Computed values

formula & space group & case & method & remark & result \\
\hline
tetragonal Al1 Ir1 Ti2 & P4/mmm & - & MACE-MPA-0 (machine-learned potential) & doubtful: it relaxed to a cell whose proportions differ from the given one's by over 8%; without LO-TO splitting & highest Γ-point phonon frequency 289 cm⁻¹ \\
tetragonal Al1 As2 B1 & P4̄m2 & +1% biaxial strain in the (001) plane & WC & - & theoretical lowest direct bandgap 0.579 eV \\
hexagonal close-packed Re & - & - & LAK & - & density of states N(E) averaged over approximately EF ± 0.2 eV 0.761 states/eV per atom; average electron speed at the Fermi level 5.644 10⁵ m/s \\
cubic Li5 Na3 O4 & P4̄3m & - & PBEsol & - & mean electronic dielectric constant ε∞ 3.035; mean long-wavelength refractive index 1.742; birefringence (ne − no) 0.000 \\